First-principles data

| compound | space group | case | method | remark | result |
|---|---|---|---|---|---|
| calcite (CaCO₃) | - | free holes | HSE06 + spin-orbit coupling | - | thermoelectric power at 300 K and a carrier density of 1e+18 cm⁻³ 763 uV/K; thermoelectric power at 300 K and a carrier density of 1e+19 cm⁻³ 564 uV/K; thermoelectric power at 300 K and a carrier density of 1e+20 cm⁻³ 367 uV/K; thermoelectric power at 300 K and a carrier density of 1e+21 cm⁻³ 177 uV/K |
| CaHAsO4·2H2O | Cc | holes | r²SCAN + spin-orbit coupling | The holes are so heavy that they may hop rather than move in bands, which the calculation assumes | thermoelectric power at 300 K and a carrier density of 1e+18 cm⁻³ 766 uV/K; thermoelectric power at 300 K and a carrier density of 1e+19 cm⁻³ 568 uV/K; thermoelectric power at 300 K and a carrier density of 1e+20 cm⁻³ 369 uV/K; thermoelectric power at 300 K and a carrier density of 1e+21 cm⁻³ 170 uV/K |
| rutile PtO₂ | - | electron carriers | r²SCAN + spin-orbit coupling | The undoped crystal's own electrons and holes change the coefficient by 10 μV/K or more up to 10²¹ per cm³ at 300 K, up to 10²¹ at 600 K and up to 10²¹ at 900 K, and the second set's often at heavier doping and lower temperature too. Those values hang on the overlap, and on giving electrons and holes the same relaxation time. r2SCAN can close a real gap. HSE06 gives these bands a gap of 0.74 eV | thermoelectric power at 300 K and a carrier density of 1e+18 cm⁻³ -30 uV/K; thermoelectric power at 300 K and a carrier density of 1e+19 cm⁻³ -30 uV/K; thermoelectric power at 300 K and a carrier density of 1e+20 cm⁻³ -30 uV/K; thermoelectric power at 300 K and a carrier density of 1e+21 cm⁻³ -31 uV/K |
| Mg₄Te₃Se | P4̄m2 | electron carriers | r²SCAN + spin-orbit coupling | - | thermoelectric power at 300 K and a carrier density of 1e+18 cm⁻³ -317 uV/K; thermoelectric power at 300 K and a carrier density of 1e+19 cm⁻³ -139 uV/K; thermoelectric power at 300 K and a carrier density of 1e+20 cm⁻³ -41 uV/K |
| FeRuP4 | P2/m | holes | r²SCAN + spin-orbit coupling | The undoped crystal's own electrons and holes change the coefficient by 10 μV/K or more up to 10¹⁹ per cm³ at 600 K and up to 10²⁰ at 900 K, and the second set's often at heavier doping and lower temperature too. Those values hang on the gap, and on giving electrons and holes the same relaxation time. r2SCAN usually makes a gap too narrow. HSE06 gives these bands a gap of 1.11 eV | thermoelectric power at 300 K and a carrier density of 1e+18 cm⁻³ 587 uV/K; thermoelectric power at 300 K and a carrier density of 1e+19 cm⁻³ 391 uV/K; thermoelectric power at 300 K and a carrier density of 1e+20 cm⁻³ 214 uV/K; thermoelectric power at 300 K and a carrier density of 1e+21 cm⁻³ 85 uV/K |
| ZnTa₂O₆ | Imm2 | electron carriers | r²SCAN + spin-orbit coupling | - | thermoelectric power at 300 K and a carrier density of 1e+18 cm⁻³ -572 uV/K; thermoelectric power at 300 K and a carrier density of 1e+19 cm⁻³ -380 uV/K; thermoelectric power at 300 K and a carrier density of 1e+20 cm⁻³ -220 uV/K; thermoelectric power at 300 K and a carrier density of 1e+21 cm⁻³ -72 uV/K |
| Ba2SiS4 | Pnma | holes | r²SCAN + spin-orbit coupling | - | thermoelectric power at 300 K and a carrier density of 1e+18 cm⁻³ 676 uV/K; thermoelectric power at 300 K and a carrier density of 1e+19 cm⁻³ 478 uV/K; thermoelectric power at 300 K and a carrier density of 1e+20 cm⁻³ 282 uV/K; thermoelectric power at 300 K and a carrier density of 1e+21 cm⁻³ 103 uV/K |
| SiTeS | P2₁/c | electron carriers | HSE06 + spin-orbit coupling | - | thermoelectric power at 300 K and a carrier density of 1e+18 cm⁻³ -585 uV/K; thermoelectric power at 300 K and a carrier density of 1e+19 cm⁻³ -387 uV/K; thermoelectric power at 300 K and a carrier density of 1e+20 cm⁻³ -196 uV/K; thermoelectric power at 300 K and a carrier density of 1e+21 cm⁻³ -45 uV/K |
| BiAlTeO6 | P-31c | holes | HSE06 + spin-orbit coupling | - | thermoelectric power at 300 K and a carrier density of 1e+18 cm⁻³ 489 uV/K; thermoelectric power at 300 K and a carrier density of 1e+19 cm⁻³ 294 uV/K; thermoelectric power at 300 K and a carrier density of 1e+20 cm⁻³ 121 uV/K; thermoelectric power at 300 K and a carrier density of 1e+21 cm⁻³ 52 uV/K |
| KBPO4F | Cc | electrons | HSE06 + spin-orbit coupling | - | thermoelectric power at 300 K and a carrier density of 1e+18 cm⁻³ -421 uV/K; thermoelectric power at 300 K and a carrier density of 1e+19 cm⁻³ -228 uV/K; thermoelectric power at 300 K and a carrier density of 1e+20 cm⁻³ -71 uV/K |
| BiGa₂S₄ | P4/nnc | free holes | HSE06 + spin-orbit coupling | - | thermoelectric power at 300 K and a carrier density of 1e+18 cm⁻³ 645 uV/K; thermoelectric power at 300 K and a carrier density of 1e+19 cm⁻³ 447 uV/K; thermoelectric power at 300 K and a carrier density of 1e+20 cm⁻³ 253 uV/K; thermoelectric power at 300 K and a carrier density of 1e+21 cm⁻³ 90 uV/K |
| TlC₄O₂F₂ | P1̄ | electron carriers | r²SCAN + spin-orbit coupling | - | thermoelectric power at 300 K and a carrier density of 1e+18 cm⁻³ -521 uV/K; thermoelectric power at 300 K and a carrier density of 1e+19 cm⁻³ -324 uV/K; thermoelectric power at 300 K and a carrier density of 1e+20 cm⁻³ -144 uV/K; thermoelectric power at 300 K and a carrier density of 1e+21 cm⁻³ -28 uV/K |